Simulation summary

According to HSE12s, a Ni dopant on a Zn site (Ni<sub>Zn</sub>) (next to 1 Pd and 2 Zn) in Ba<sub>3</sub>Pd<sub>2</sub>Zn<sub>4</sub> in C2/m (1 out of 12) has an average DOS within approximately ±0.4 eV of the Fermi level of 0.514 states/eV per atom.

At the optB88-vdW level, a neutral Pd vacancy in MgPdGa in P-6m2 (36-atom cell) shows an average DOS within approximately ±0.4 eV of the Fermi level of 0.343 states/eV per atom.

At the r2SCAN level, a neutral Ba vacancy in Ba2Pd3AgIn4 in C222 (30-atom cell) shows an average DOS within approximately ±0.4 eV of the Fermi level of 0.527 states/eV per atom.

At the PBEsol level, a Fe dopant on an Ir site (Fe<sub>Ir</sub>) in Zr<sub>3</sub>IrRhAuZn<sub>3</sub> in P3 (1 out of 6) shows an average DOS within approximately ±0.4 eV of the Fermi level of 0.617 states/eV per atom.

At the OFR2 level, a C dopant on a P site (C<sub>P</sub>) in MgPt<sub>5</sub>P in P4/mmm (1 out of 4) shows an average DOS within approximately ±0.4 eV of the Fermi level of 0.477 states/eV per atom.

At the r2SCAN+SOC level, an Ag dopant on an Au site (Ag<sub>Au</sub>) in Sr<sub>2</sub>AuGa<sub>4</sub>Ge<sub>3</sub> in P-4m2 (1 out of 4) shows an average DOS within approximately ±0.4 eV of the Fermi level of 0.293 states/eV per atom.

At the MS-B86bl level, TaFe<sub>4</sub>In in F-43m shows an average DOS within approximately ±0.4 eV of the Fermi level of 0.645 states/eV per atom, a spin polarisation near the Fermi level of -3.98 % and a largest local magnetic moment (spin contribution) of 2.008 μ_B.

According to HSE06, a Sn dopant on a Zn site (Sn<sub>Zn</sub>) in Ti<sub>4</sub>AuZnC<sub>2</sub> in P-6m2 (1 out of 4) has an average DOS within approximately ±0.4 eV of the Fermi level of 0.444 states/eV per atom.